Calculated properties

compound & case & theory & remark & result \\
\hline
wurtzite Zn0.67Mg0.33O with Se on 2.08% of the anion sites & stress-free, one quasi-random Zn32Mg16O47Se cell, single domain & PBEsol & the same calculation in r2SCAN+rVV10 missed its lab check & piezoelectric charge coefficient (d33) 15.2 pm/V; piezoelectric charge coefficient (d31) -7.0 pm/V; piezoelectric charge coefficient (d15) -11.4 pm/V; thin-film piezoelectric coefficient d33,f along c, substrate-clamped 7.68 pm/V \\
gaseous tris(dimethylamino)(methyl)silane (SiMe(NMe2)3) & N atom (bonded to 2 C and Si; one of 3 alike), in the isolated-molecule limit & RPBE ΔSCF on r2SCAN+rVV10 geometries & - & binding energy E$_{b}$ of the nitrogen 1s level with respect to the vacuum level on a scale anchored to one measured peak 403.56 eV; N 1s core-level shift with respect to N bound to 3 H atoms in gaseous NH$_{3}$ -1.96 eV \\
Sn at the Σ7 (321)[-111] symmetric tilt grain boundary in bcc Mo & substituting for Mo 1.8 Å from the boundary plane, one solute atom per 0.93 nm² & r2SCAN & this method missed its lab check & segregation energy relative to a substitutional site in bulk Mo (negative = favorable segregation) -0.32 eV \\
vapor-phase oxidative addition (OA) step CoCl$_{2}$ + SiH$_{4}$ → CoH(SiH$_{3}$)Cl$_{2}$ & - & CCSD(T)//ωB97X-D3(BJ) & the same calculation in ωB97M-V missed its lab check on activation energies; a large T1 diagnostic; a lower saddle may exist; part of the path wasn't followed, so the barrier may be higher; its basis overbinds saddles with such heavy atoms, so the barrier is probably too low & transition-state enthalpy at 298 K (relative to the separated reactants, sextet path) 367.4 kJ/mol \\